Simulation summary

## Co17La2 in R-3m
r2SCAN results
remark: doubtful: it includes the strain energy of another functional's geometry
energy of formation: -0.01 eV per atom

## Ca2S4Si in P21/m
DD-r²SCANH results
theoretical smallest direct gap: 4.514 eV

## C2P2Ti3V in P-3m1
PBEsol+DMFT results
largest lasting moment of a d shell in the paramagnet: 0.144 μB
largest instantaneous moment of a d shell: 1.786 μB
mass enhancement of the quasiparticles: 1.130

## Si2Sr3Zn4 in C2/m
r2SCAN results
density of states within about 0.2 eV of the Fermi level: 0.446 states/eV per atom

## Ir2LaSiSn in I4mm
LAK results
volume: 20.4 Å³ per atom

## FePd2Rh in I-4m2
PBEsol results
volume: 13.7 Å³ per atom

## Cs2LiAgBr2Cl2 in Pmm2
vdW-DF3-opt1 results
remark: doubtful: it includes the strain energy of another functional's geometry
energy of formation: -1.68 eV per atom

## AlAuGeSe4 in I-4
PBEsol results
theoretical smallest direct gap: 0.808 eV

## Hf5Al3 in I4/mcm
r2SCAN results
energy of formation: -0.33 eV per atom

## LiBaAgHfS4 in P-42c
r2SCAN results
mean electron mass: 0.81 electron masses

## S8Ta2TiV in P2/m
rVV10 results
energy of formation: -1.19 eV per atom

## BiNS2F6 in Cmmm
r²SCAN+D3(BJ) results
remark: doubtful: two programs disagree under rev-vdW-DF2
volume: 16.8 Å³ per atom